We ran DFT-r2SCAN on Si substituting for Mo at the Σ9 (114)[1-10] symmetric tilt grain boundary in bcc Mo (GB area per Si atom 0.21 nm², pulled perpendicular to the GB at 0 K with Poisson contraction suppressed, GBs spaced 14 Å apart in a 36-site bicrystal of minimum transverse size 4.5 Å, strain referred to the length L0 of the pure bicrystal) and found that its distance between the Mo-Mo neighbours that the load stretches most (at 0% strain) is 3.17 Å and its largest void radius at 0% strain (measured to the nearest nucleus) is 2.1 Å.